First-principles data

Compound & Symmetry & Functional & E$_{form}$ [eV atom⁻¹] \\
\hline
chalcopyrite LGSe & - & N12 & -0.8 \\
SnTiSe2Te2 & P3m1 & rev-vdW-DF2 & -0.5 \\